Calculations on P incorporated on the N sublattice in β-Si3N4 (charge 0, on the N site with 3 Si at 1.73 to 1.74 Å, atom: P with 3 Si at 2.09 to 2.10 Å, part of the defect) with r2SCAN ΔSCF (remark: such values missed their lab check, which had only other elements) yield a core-level P 2p binding-energy shift (relative to P on Si's site at charge +1) of -6.37 eV, an initial-state part of the P 2p shift (relative to P on Si's site at charge +1) of -5.98 eV and a final-state (screening) part of the P 2p shift (relative to P on Si's site at charge +1) of -0.39 eV.

With PBEsol ΔSCF on r2SCAN geometries, we obtain for a defect pair of P incorporated on the N sublattice and As incorporated on the N sublattice in GaN (charge 0, atom: P with 4 Ga at 2.19 to 2.21 Å, part of the defect) (remark: such values missed their lab check, which had only other elements) a core-level P 2p binding-energy shift (relative to P on Ga's site at charge +2) of -5.73 eV.

With HSE06 ΔSCF on r2SCAN geometries, we obtain for a defect pair of a vacancy on the C sublattice and P incorporated on the Si sublattice in 4H-SiC [P6_3mc, #186] (4H polytype, charge -1, on the C site with 4 Si at 1.89 Å and the Si site with 4 C at 1.89 to 1.90 Å, atom: P with 3 C at 1.86 to 1.88 Å, part of the defect) (remark: such values missed their lab check, which had only other elements) a core-level P 2p binding-energy shift (relative to P on Si's site at charge +1) of -2.56 eV.

Calculations on a defect pair of a vacancy on the O sublattice and P incorporated on the Si sublattice in alpha-quartz SiO2 (charge +1, atom: P with 3 O at 1.55 to 1.56 Å and 1 Si at 2.42 Å, part of the defect) with PBEsol ΔSCF on r2SCAN geometries (remark: such values missed their lab check, which had only other elements) yield a core-level P 2p binding-energy shift (relative to P on Si's site at charge +1) of -1.16 eV.

Calculations on a phosphorus–indium divacancy in InP (charge 0, atom: P with 3 In at 2.52 to 2.54 Å, 2.2 Å from the defect) with HSE06 ΔSCF on r2SCAN geometries (remark: such values missed their lab check, which had only other elements; one k-point can split like atoms by about 0.3 eV) yield a core-level P 2p binding-energy shift (relative to the perfect crystal) of -0.65 eV.

Calculations on a H interstitial defect in GaP (charge -1, atom: P with 4 Ga at 2.35 to 2.68 Å, 4.4 Å from the defect) with r2SCAN ΔSCF (remark: such values missed their lab check, which had only other elements) yield a core-level P 2p binding-energy shift (relative to the perfect crystal) of -0.69 eV, an initial-state part of the P 2p shift (relative to the perfect crystal) of -0.64 eV and a final-state (screening) part of the P 2p shift (relative to the perfect crystal) of -0.05 eV.

Calculations on a defect pair of an O interstitial defect and a substitutional P dopant in Ge (at the measured lattice, charge +1, atom: P with 1 O at 1.57 Å and 3 Ge at 2.38 to 2.39 Å, part of the defect) with r2SCAN ΔSCF (remark: such values missed their lab check, which had only other elements; one k-point can split like atoms by about 0.3 eV) yield a core-level P 2p binding-energy shift (relative to P on Ge's site at charge +1) of 1.03 eV, an initial-state part of the P 2p shift (relative to P on Ge's site at charge +1) of 0.70 eV and a final-state (screening) part of the P 2p shift (relative to P on Ge's site at charge +1) of 0.33 eV.